First-principles data

With r²SCAN+rVV10, we obtain for Pb2CdO2Cl2 [C2/m, No. 12] a theoretical density of 6.99 g/cc, a decomposition energy (negative if stable) of -33 meV per atom and a cohesive energy of 3.70 eV per atom. Calculations on Hf2ZrSb [I-4, No. 82] with r2SCAN yield a theoretical density of 10.51 g/cc, a cohesive energy of 5.71 eV per atom and a density of states at the Fermi level of 0.542 per eV per atom. With PBE, we obtain for Rb2Au3Sb [R3m, No. 160] a theoretical density of 6.98 g/cc, a decomposition energy (negative if stable) of 51 meV per atom and a cohesive energy of 2.57 eV per atom. Calculations on Cs2KGeF7 [P4/mbm, No. 127] with r2SCAN yield a theoretical density of 4.06 g/cc and a cohesive energy of 4.07 eV per atom. With r²SCAN+rVV10, we obtain for CaHg2Cl4 [P2_1/c, No. 14] a theoretical density of 4.88 g/cc and a cohesive energy of 2.82 eV per atom. Measurements on NbC (NaCl type, Fm-3m) find a cohesive energy of 8.16 eV per atom. Measurements on NbC (face-centred cubic, Fm-3m) find a density of 7.82 g/cm³. Calculations on NbC [R-3m, No. 166] with r2SCAN yield a theoretical density of 7.49 g/cc, a decomposition energy (negative if stable) of 190 meV per atom, a cohesive energy of 7.47 eV per atom and a density of states at the Fermi level of 0.43 per eV per atom. With r2SCAN, we obtain for LaRu4B4 [P4_2/n, No. 86] a theoretical density of 8.54 g/cc, a decomposition energy (negative if stable) of 10 meV per atom, a cohesive energy of 6.51 eV per atom and a density of states at the Fermi level of 0.72 per eV per atom. With r2SCAN, we obtain for NaPdH2 [R-3m] a theoretical density of 5.34 g/cc, a decomposition energy (negative if stable) of 153 meV per atom, a cohesive energy of 2.60 eV per atom and a density of states at the Fermi level of 0.12 per eV per atom. With r²SCAN+rVV10, we obtain for Rb2K2CdP2 [R-3m] a theoretical density of 2.68 g/cc, a decomposition energy (negative if stable) of 7 meV per atom and a cohesive energy of 2.14 eV per atom. Calculations on Li2Ca2S3 [R-3m, No. 166] with r²SCAN+rVV10 yield a theoretical density of 2.30 g/cc and a cohesive energy of 4.48 eV per atom. As measured, TlSe (tetragonal, I4/mcm) has a density of 8.15 g/cm³. With r²SCAN+rVV10, we obtain for TlSe [R-3m, No. 166] a theoretical density of 7.57 g/cc, a decomposition energy (negative if stable) of 135 meV per atom, a cohesive energy of 2.76 eV per atom and a density of states at the Fermi level of 0.01 per eV per atom. Calculations on Lu2YS4 [C2/m, No. 12] with PBEsol yield a theoretical density of 6.04 g/cc and a density of states at the Fermi level of 0.24 per eV per atom. Calculations on NaGa2Al2 [I4/mmm, No. 139] with r2SCAN yield a theoretical density of 3.70 g/cc, a decomposition energy (negative if stable) of -48 meV per atom, a cohesive energy of 2.96 eV per atom and a density of states at the Fermi level of 0.18 per eV per atom. Calculations on MgGa(CN2)N [P3m1] with r2SCAN yield a theoretical density of 3.69 g/cc, a decomposition energy (negative if stable) of 215 meV per atom and a cohesive energy of 4.93 eV per atom. Calculations on CaIn5Sn2 [P4/mmm] with r2SCAN yield a theoretical density of 6.69 g/cc, a decomposition energy (negative if stable) of 67 meV per atom, a cohesive energy of 2.73 eV per atom and a density of states at the Fermi level of 0.48 per eV per atom. In the lab, CuTe (Pmmn) shows a cohesive energy of 578 kJ/mol (heats of formation). In the lab, CuTe (orthorhombic, Pmmn) shows a density of 7.09 g/cm³ (298 K). With PBE, we obtain for CuTe [F-43m, No. 216] a theoretical density of 6.19 g/cc, a decomposition energy (negative if stable) of 42 meV per atom, a cohesive energy of 2.99 eV per atom and a density of states at the Fermi level of 0.78 per eV per atom. Calculations on Li5P [R3m, No. 160] with r2SCAN yield a theoretical density of 1.04 g/cc, a decomposition energy (negative if stable) of 79 meV per atom, a cohesive energy of 2.33 eV per atom and a density of states at the Fermi level of 0.09 per eV per atom. With r2SCAN, we obtain for Ni2PtGe [I4/mcm, No. 140] a theoretical density of 12.73 g/cc, a decomposition energy (negative if stable) of 9 meV per atom, a cohesive energy of 5.00 eV per atom and a density of states at the Fermi level of 0.36 per eV per atom. Calculations on PdPb2 [Fm-3m, No. 225] with PBEsol yield a theoretical density of 11.56 g/cc and a density of states at the Fermi level of 0.48 per eV per atom. Calculations on ScBeB4 [Cmmm] with PBE yield a theoretical density of 3.17 g/cc, a decomposition energy (negative if stable) of -68 meV per atom, a cohesive energy of 5.97 eV per atom and a density of states at the Fermi level of 0.13 per eV per atom. Calculations on Ag2SeO4 [P31m, No. 157] with rev-vdW-DF2 yield a theoretical density of 3.86 g/cc and a decomposition energy (negative if stable) of 174 meV per atom. Calculations on YPd2As2 [I4/mmm, No. 139] with PBE yield a theoretical density of 7.94 g/cc, a decomposition energy (negative if stable) of 82 meV per atom, a cohesive energy of 4.29 eV per atom and a density of states at the Fermi level of 0.30 per eV per atom. Calculations on Ca4Pt3 [P4/mmm] with PBEsol yield a theoretical density of 7.60 g/cc and a density of states at the Fermi level of 0.35 per eV per atom. Calculations on Mn3NbO6 [P1] with r²SCAN+rVV10 yield a theoretical density of 5.36 g/cc and a cohesive energy of 5.78 eV per atom.